Simulation summary

According to Boltzmann equation in the hybrid HSE06, olivine-type Mn2SiS4 has a fractional contribution of the wave-like channel to κph at T = 300 K (BTE, HSE06 force constants) of 12.37 % and a mean relative phonon linewidth at 300 K (BTE, HSE06) of 2.96 %.
At the Boltzmann equation in the hybrid HSE06 level, CuCd2InS4 in I-42m shows a fractional contribution of the wave-like channel to κph at T = 300 K (BTE, HSE06 force constants) of 1.82 %, a ratio of maximum to minimum directional lattice thermal conductivity at 300 K from the Boltzmann transport equation with HSE06 of 1.10, a lattice contribution to the thermal conductivity at 300 K, minimized over direction (Boltzmann equation, HSE06 hybrid functional) of 7.68 W m⁻¹ K⁻¹, a mean relative phonon linewidth at 300 K (BTE, HSE06) of 2.16 % and a HSE06 lattice thermal conductivity κ_lat at 300 K, averaged over x, y and z of 7.9 W m⁻¹ K⁻¹.
According to Boltzmann equation in the hybrid HSE06, Ga2GeO5 in Pnnm has a fractional contribution of the wave-like channel to κph at T = 300 K (BTE, HSE06 force constants) of 13.38 %, a ratio of maximum to minimum directional lattice thermal conductivity at 300 K from the Boltzmann transport equation with HSE06 of 1.72, a smallest principal value of the lattice thermal conductivity tensor at 300 K (HSE06) of 3.08 W m⁻¹ K⁻¹, a mean relative phonon linewidth at 300 K (BTE, HSE06) of 2.99 % and an average lattice thermal conductivity at 300 K from the Boltzmann transport equation (HSE06) of 4.30 W m⁻¹ K⁻¹.
At the Boltzmann equation in the hybrid HSE06 level, TlAgCd2Se4 in Cm shows a fractional contribution of the wave-like channel to κph at T = 300 K (BTE, HSE06 force constants) of 5.89 % and a mean relative phonon linewidth at 300 K (HSE06) of 3.8 %.
According to Boltzmann equation in the hybrid HSE06, SrSc2O4 in Fd-3m has a fractional contribution of the wave-like channel to κph at T = 300 K (BTE, HSE06 force constants) of 9.21 %, a ratio of maximum to minimum directional lattice thermal conductivity at 300 K from the Boltzmann transport equation with HSE06 of 1.00, a smallest principal value of the lattice thermal conductivity tensor at 300 K (HSE06) of 8.10 W m⁻¹ K⁻¹, a mean relative phonon linewidth at 300 K (BTE, HSE06) of 2.81 % and an average lattice thermal conductivity at 300 K from the Boltzmann transport equation (HSE06) of 8.10 W m⁻¹ K⁻¹.
According to Boltzmann equation in the hybrid HSE06, Mg6Ge2Si in Immm has a fractional contribution of the wave-like channel to κph at T = 300 K (BTE, HSE06 force constants) of 4.89 %, a ratio of maximum to minimum directional lattice thermal conductivity at 300 K from the Boltzmann transport equation with HSE06 of 1.19, a lattice contribution to the thermal conductivity at 300 K, minimized over direction (Boltzmann equation, HSE06 hybrid functional) of 5.67 W m⁻¹ K⁻¹, a mean relative phonon linewidth at 300 K (HSE06) of 1.3 % and an average lattice thermal conductivity at 300 K from the Boltzmann transport equation (HSE06) of 6.28 W m⁻¹ K⁻¹.
At the Boltzmann equation in the hybrid HSE06 level, BaCuSiTe3 in Pc shows a fractional contribution of the wave-like channel to κph at T = 300 K (BTE, HSE06 force constants) of 48.12 %, a ratio of maximum to minimum directional lattice thermal conductivity at 300 K from the Boltzmann transport equation with HSE06 of 1.16, a lattice contribution to the thermal conductivity at 300 K, minimized over direction (Boltzmann equation, HSE06 hybrid functional) of 0.27 W m⁻¹ K⁻¹, a mean relative phonon linewidth at 300 K (BTE, HSE06) of 6.83 %, an average lattice thermal conductivity at 300 K from the Boltzmann transport equation (HSE06) of 0.29 W m⁻¹ K⁻¹ and a directionally averaged HSE06 κL at 300 K with 50 nm grains of 0.200 W m⁻¹ K⁻¹.
At the Boltzmann equation in the hybrid HSE06 level, ordered Ga0.5Al0.5Sb in R3m shows a fractional contribution of the wave-like channel to κph at T = 300 K (BTE, HSE06 force constants) of 0.00 %, a ratio of maximum to minimum directional lattice thermal conductivity at 300 K from the Boltzmann transport equation with HSE06 of 1.07, a lattice contribution to the thermal conductivity at 300 K, minimized over direction (Boltzmann equation, HSE06 hybrid functional) of 41.41 W m⁻¹ K⁻¹, a mean relative phonon linewidth at 300 K (BTE, HSE06) of 0.40 %, an average lattice thermal conductivity at 300 K from the Boltzmann transport equation (HSE06) of 43.21 W m⁻¹ K⁻¹ and a directionally averaged HSE06 κL at 300 K with 20 nm grains of 4.36 W m⁻¹ K⁻¹.
According to Boltzmann equation in the hybrid HSE06, double perovskite Sr2NiMoO6 in I4/m has a fractional contribution of the wave-like channel to κph at T = 300 K (BTE, HSE06 force constants) of 18.70 % and a mean relative phonon linewidth at 300 K (HSE06) of 3.9 %.
According to Boltzmann equation in the hybrid HSE06, CuGeON in Pmc2_1 has a fractional contribution of the wave-like channel to κph at T = 300 K (BTE, HSE06 force constants) of 0.46 %, a ratio of maximum to minimum directional lattice thermal conductivity at 300 K from the Boltzmann transport equation with HSE06 of 1.30, a lattice contribution to the thermal conductivity at 300 K, minimized over direction (Boltzmann equation, HSE06 hybrid functional) of 24.96 W m⁻¹ K⁻¹, a mean relative phonon linewidth at 300 K (BTE, HSE06) of 0.89 % and a HSE06 lattice thermal conductivity κ_lat at 300 K, averaged over x, y and z of 28.4 W m⁻¹ K⁻¹.
At the Boltzmann equation in the hybrid HSE06 level, Mg2InCr3S8 in R-3m shows a fractional contribution of the wave-like channel to κph at T = 300 K (BTE, HSE06 force constants) of 2.27 % and a mean relative phonon linewidth at 300 K (BTE, HSE06) of 0.71 %.
According to Boltzmann equation in the hybrid HSE06, ordered Hg0.75Zn0.25Te in I-42m has a fractional contribution of the wave-like channel to κph at T = 300 K (BTE, HSE06 force constants) of 8.67 % and a mean relative phonon linewidth at 300 K (BTE, HSE06) of 6.19 %.
According to Boltzmann equation in the hybrid HSE06, MnCrF5 in C2/c has a fractional contribution of the wave-like channel to κph at T = 300 K (BTE, HSE06 force constants) of 28.51 % and a mean relative phonon linewidth at 300 K (BTE, HSE06) of 6.78 %.
According to Boltzmann equation in the hybrid HSE06, YSc3O6 in P2_1/m has a fractional contribution of the wave-like channel to κph at T = 300 K (BTE, HSE06 force constants) of 10.98 %, a ratio of maximum to minimum directional lattice thermal conductivity at 300 K from the Boltzmann transport equation with HSE06 of 1.91, a lattice contribution to the thermal conductivity at 300 K, minimized over direction (Boltzmann equation, HSE06 hybrid functional) of 4.57 W m⁻¹ K⁻¹, a mean relative phonon linewidth at 300 K (BTE, HSE06) of 1.89 %, an average lattice thermal conductivity at 300 K from the Boltzmann transport equation (HSE06) of 6.34 W m⁻¹ K⁻¹ and a directionally averaged HSE06 κL at 300 K with 20 nm grains of 3.62 W m⁻¹ K⁻¹.
At the Boltzmann equation in the hybrid HSE06 level, Mn(SeO3)2 in P2_1/c shows a fractional contribution of the wave-like channel to κph at T = 300 K (BTE, HSE06 force constants) of 2.18 % and a mean relative phonon linewidth at 300 K (BTE, HSE06) of 1.16 %.
According to Boltzmann equation in the hybrid HSE06, BaSrFe4O8 in P-31m has a fractional contribution of the wave-like channel to κph at T = 300 K (BTE, HSE06 force constants) of 28.70 % and a mean relative phonon linewidth at 300 K (BTE, HSE06) of 5.93 %.
At the Boltzmann equation in the hybrid HSE06 level, ordered Mg0.5Zn0.5S in P-4m2 shows a fractional contribution of the wave-like channel to κph at T = 300 K (BTE, HSE06 force constants) of 0.53 %, a ratio of maximum to minimum directional lattice thermal conductivity at 300 K from the Boltzmann transport equation with HSE06 of 1.25, a lattice contribution to the thermal conductivity at 300 K, minimized over direction (Boltzmann equation, HSE06 hybrid functional) of 14.93 W m⁻¹ K⁻¹, a mean relative phonon linewidth at 300 K (BTE, HSE06) of 0.94 % and a HSE06 lattice thermal conductivity κ_lat at 300 K, averaged over x, y and z of 17.4 W m⁻¹ K⁻¹.
At the Boltzmann equation in the hybrid HSE06 level, LaMgB5O10 in P2_1/c shows a fractional contribution of the wave-like channel to κph at T = 300 K (BTE, HSE06 force constants) of 14.47 % and a mean relative phonon linewidth at 300 K (BTE, HSE06) of 1.13 %.
According to Boltzmann equation in the hybrid HSE06, La2ZnTiO6 in P2_1/c has a fractional contribution of the wave-like channel to κph at T = 300 K (BTE, HSE06 force constants) of 16.41 %, a HSE06 anisotropy ratio (max/min) of the lattice thermal conductivity at 300 K of 1.34, a smallest principal value of the lattice thermal conductivity tensor at 300 K (HSE06) of 2.64 W m⁻¹ K⁻¹, a mean relative phonon linewidth at 300 K (HSE06) of 3.9 % and an average lattice thermal conductivity at 300 K from the Boltzmann transport equation (HSE06) of 3.12 W m⁻¹ K⁻¹.
According to Boltzmann equation in the hybrid HSE06, Sr2ScTaO6 in P2_1/c has a fractional contribution of the wave-like channel to κph at T = 300 K (BTE, HSE06 force constants) of 17.00 %, a ratio of maximum to minimum directional lattice thermal conductivity at 300 K from the Boltzmann transport equation with HSE06 of 1.08, a lattice contribution to the thermal conductivity at 300 K, minimized over direction (Boltzmann equation, HSE06 hybrid functional) of 3.33 W m⁻¹ K⁻¹, a mean relative phonon linewidth at 300 K (BTE, HSE06) of 2.90 % and a HSE06 lattice thermal conductivity κ_lat at 300 K, averaged over x, y and z of 3.5 W m⁻¹ K⁻¹.
At the Boltzmann equation in the hybrid HSE06 level, RaZnOS in Cmcm shows a fractional contribution of the wave-like channel to κph at T = 300 K (BTE, HSE06 force constants) of 5.11 %, a ratio of maximum to minimum directional lattice thermal conductivity at 300 K from the Boltzmann transport equation with HSE06 of 1.71, a smallest principal value of the lattice thermal conductivity tensor at 300 K (HSE06) of 2.12 W m⁻¹ K⁻¹, a mean relative phonon linewidth at 300 K (BTE, HSE06) of 3.47 % and an average lattice thermal conductivity at 300 K from the Boltzmann transport equation (HSE06) of 2.86 W m⁻¹ K⁻¹.
At the Boltzmann equation in the hybrid HSE06 level, β-Ga2O3 in C2/m shows a fractional contribution of the wave-like channel to κph at T = 300 K (BTE, HSE06 force constants) of 2.02 %, a ratio of maximum to minimum directional lattice thermal conductivity at 300 K from the Boltzmann transport equation with HSE06 of 1.65, a lattice contribution to the thermal conductivity at 300 K, minimized over direction (Boltzmann equation, HSE06 hybrid functional) of 12.57 W m⁻¹ K⁻¹, a mean relative phonon linewidth at 300 K (BTE, HSE06) of 1.42 %, an average lattice thermal conductivity at 300 K from the Boltzmann transport equation (HSE06) of 16.34 W m⁻¹ K⁻¹ and a directionally averaged HSE06 κL at 300 K with 20 nm grains of 5.7 W m⁻¹ K⁻¹. In the lab, it shows a thermal conductivity of 21 W/(m K) (β).
According to Boltzmann equation in the hybrid HSE06, Ga4Al2O9 in P-3c1 has a fractional contribution of the wave-like channel to κph at T = 300 K (BTE, HSE06 force constants) of 6.44 %, a ratio of maximum to minimum directional lattice thermal conductivity at 300 K from the Boltzmann transport equation with HSE06 of 1.32, a lattice contribution to the thermal conductivity at 300 K, minimized over direction (Boltzmann equation, HSE06 hybrid functional) of 10.90 W m⁻¹ K⁻¹, a mean relative phonon linewidth at 300 K (BTE, HSE06) of 1.60 % and a HSE06 lattice thermal conductivity κ_lat at 300 K, averaged over x, y and z of 12.04 W m⁻¹ K⁻¹.
At the Boltzmann equation in the hybrid HSE06 level, Sr3Al2As4 in C2/c shows a fractional contribution of the wave-like channel to κph at T = 300 K (BTE, HSE06 force constants) of 10.18 %, a ratio of maximum to minimum directional lattice thermal conductivity at 300 K from the Boltzmann transport equation with HSE06 of 1.30, a lattice contribution to the thermal conductivity at 300 K, minimized over direction (Boltzmann equation, HSE06 hybrid functional) of 1.41 W m⁻¹ K⁻¹, a mean relative phonon linewidth at 300 K (BTE, HSE06) of 1.50 % and a HSE06 lattice thermal conductivity κ_lat at 300 K, averaged over x, y and z of 1.69 W m⁻¹ K⁻¹.